We ran PBE on rhombohedral Ni3Cu3Sn2 (space group R-3m, No. 166) (at 16 GPa) and found that its mean density of states in a window of roughly ±0.2 eV centred on EF is 0.387 states/eV per atom.
When Ta3W2Al5 (space group P4/mmm) is calculated with PBE, the mean density of states in a window of roughly ±0.2 eV centred on EF is 0.566 states/eV per atom.
We ran PBEsol on orthorhombic ScZrGa2 (space group Pmmm, No. 47) (+2% biaxial strain in the (001) plane, other dimensions held) and found that its mean density of states in a window of roughly ±0.2 eV centred on EF is 0.794 states/eV per atom, its average band velocity magnitude at EF is 3.388 10⁵ m/s, its strain energy per atom is 8.852 meV atom⁻¹ and its direction-averaged in-plane stress σip (positive for tension) is 4.016 GPa.
When trigonal Ru2Ni2SiGe (space group P3m1, No. 156) (on the lattice of Co2Ni2SiGe) is calculated with PBE, the mean density of states in a window of roughly ±0.2 eV centred on EF is 0.656 states/eV per atom.
When Pd2Si (space group P63/mmc) is calculated with PBE, the mean density of states in a window of roughly ±0.2 eV centred on EF is 0.459 states/eV per atom.
We ran PBEsol on trigonal HfSi2CGe2 (space group P3m1, No. 156) (remark: doubtful: the cells may differ in a second way, such as a distortion that only some of them made, so their differences needn't come from the stated change) and found that its mean density of states in a window of roughly ±0.2 eV centred on EF is 0.398 states/eV per atom.
When monoclinic PtNi3GeSi3 (space group Pm, No. 6) (-3% uniaxial strain along [100]) is calculated with r2SCAN, the mean density of states in a window of roughly ±0.2 eV centred on EF is 0.297 states/eV per atom.
We ran PBEsol on tetragonal Mn3Co3Sn2 (space group P-4m2, No. 115) (-1.6% biaxial strain in the (001) plane) and found that its mean density of states in a window of roughly ±0.2 eV centred on EF is 1.127 states/eV per atom, its spin polarization near the Fermi level is -45.97 %, its maximum local spin moment is 2.965 Bohr magnetons, its strain energy per atom is 4.585 meV atom⁻¹ and its direction-averaged in-plane stress σip (positive for tension) is -3.324 GPa.
We ran PBE on rhombohedral Pt3NiAl4 (space group R3, No. 146) and found that its mean density of states in a window of roughly ±0.2 eV centred on EF is 0.191 states/eV per atom.
We ran AM05 on TaGeSi (space group Fdd2) and found that its mean density of states in a window of roughly ±0.2 eV centred on EF is 0.288 states/eV per atom.
When trigonal CrMoN2 (space group P-3m1, No. 164) (-2% biaxial strain in the (10-10) plane) is calculated with PBE (remark: doubtful), the mean density of states in a window of roughly ±0.2 eV centred on EF is 0.668 states/eV per atom, the average band velocity magnitude at EF is 4.309 10⁵ m/s, the strain energy per atom is 18.46 meV atom⁻¹ and the direction-averaged in-plane stress σip (positive for tension) is -16.10 GPa.
We ran PBE on hexagonal ordered Ta0.5Nb0.5N (space group P-6m2, No. 187) (-3.6% biaxial strain in the (0001) plane) and found that its mean density of states in a window of roughly ±0.2 eV centred on EF is 0.054 states/eV per atom, its strain energy per atom is 72.75 meV atom⁻¹ and its direction-averaged in-plane stress σip (positive for tension) is -31.06 GPa.